Computed values

formula & system & method & remark & change in transition-state energy from the clean surface, with both energies relative to the gas [eV] \\
\hline
the reaction Ru(Me-amd)2(CO)2* → Ru(Me-amd)2(CO)* + CO* on Ru(0001) precovered with 13.2 Al per nm² & 1.59 nm² cell, Me-amd: N,N'-dimethylacetamidinate & rev-vdW-DF2 & this method missed its lab check on clean surfaces' barriers; the surface itself rearranges; the search may have missed a lower arrangement of the layer; the clean surface was searched harder than the layer; it binds differently on the clean surface & 4.11 \\
CH$_3$CH(CH$_3$)OH* → CH$_3$CH(CH$_2$)OH* + H* on ethylbenzene-precovered Mo(110) (1.7 molecules/nm²) & 1.75 nm² cell, PhEt: ethylbenzene & r2SCAN+rVV10//rev-vdW-DF2 & the same calculation in rev-vdW-DF2 missed its lab check on clean surfaces' barriers; the search may have missed a lower arrangement of the layer; the clean surface's cell may differ in width & 0.34 \\